DFT results

crystal & symmetry & system & theory & result \\
\hline
Bi3In5S12 & C2/m, no. 12 & substitutional Mg impurity at the In site, Wyck. 2c, x/a = 0, y/b = 0, z/c = 0.5 & r2SCAN with HSE06 band edges & trap level E_t − E_v (+1/−1) 0.12 eV; trap depth E_c − E_t (+1/−1) 1.98 eV \\
(BixEu1−x)2Te3 (x = 0.9165) & R-3m, no. 166 & statistically disordered mixed crystal & r2SCAN+rVV10 & mean magnitude of m_s(Eu) inside atomic spheres 6.62 μ_B \\
tellurium trioxide & R-3c, no. 167 & (11-20) slab, terminated by 2 O, with O beneath, from the bulk band edges & r²SCAN & electron affinity χ 8.40 eV \\
zincblende indium phosphide & - & diffusion of interstitial Al, singly positive & r²SCAN & migration energy barrier for 3D percolation 0.88 eV \\
SrTi2O5 & Cmcm, no. 63 & (100) slab, SrTi2O5-terminated, with SrTi2O5 beneath & r²SCAN & filled surface-state position with respect to the VB maximum 0.48 eV; half the trace of the surface stress tensor (tensile positive) 2.1 N/m \\
ScSe5 & Cmcm & (001) surface, ending in Se over Se and ScSe & r2SCAN+rVV10 & half the trace of the surface stress tensor (tensile positive) -2.5 N/m \\
BaYAgO3 & P21/m & (100) surface, ending in Ba over O & r²SCAN & Δz of surface Ba (positive away from the slab center) -0.48 Å \\
wurtzite gallium nitride & - & pair made of a substitutional As impurity at the N site and the Be interstitial & r²SCAN & binding energy E_b (As_N (q = 0) + Be_i (q = +2) -> (As_N–Be_i) (q = +2), positive if bound) 0.09 eV \\
PaCCl & C2/m & - & r2SCAN+rVV10 & computed E_gap 0.00 eV \\
CdZn4Te4Se & Imm2, no. 44 & - & r2SCAN+rVV10 with HSE06 band edges & p-type pinning energy E_pin(p) − E_VBM -0.49 eV; depth of the n-type pinning level below E_C 0.17 eV \\
Ca5Ga6O14 & Cmc2_1, no. 36 & (010) slab, terminated by 2 O (out of CaO2), with O, half a plane of Ga, Ca (out of CaO2) and 2 O beneath & r²SCAN & filled surface-state position with respect to the VB maximum 1.02 eV; depth of empty surface states below the conduction band minimum 0.18 eV; half the trace of the surface stress tensor (tensile positive) 0.5 N/m \\
Se2O2F2 & C2, no. 5 & - & HSE06 & computed monolayer band gap 2.81 eV \\